Compound & Theory & Remark & Result \\
\hline
a-GeAsSbSe (atomic ratio Ge:As:Sb:Se = 21:19:22:38) & r2SCAN+rVV10 & a learned potential made the glass & density (d) 5.025 g cm⁻³; elastic modulus 26.2 GPa; average number of nearest neighbors per atom 2.87; average distance between bonded atoms 2.551 angstrom; energy of formation -0.0613 eV/atom \\
amorphous Ni77Zr16Al7 & r²SCAN & a learned potential made the glass & density (d) 8.221 g cm⁻³; average number of nearest neighbors per atom 12.1; average distance between bonded atoms 2.588 angstrom; energy of formation -0.255 eV/atom \\
amorphous B39Si39Zr22 oxide & r2SCAN+rVV10 & a learned potential made the glass & density (d) 2.717 g cm⁻³; elastic modulus 49.2 GPa; average cation coordination number 3.98; average distance between bonded atoms 1.689 angstrom; energy of formation -2.93 eV/atom \\
a-GeSiAsTe (atomic ratio Ge:Si:As:Te = 17:15:10:58) & a learned potential & - & mass per unit volume 4.806 g cm⁻³; atom density 29.51 atoms/nm³; average number of nearest neighbors per atom 2.772 \\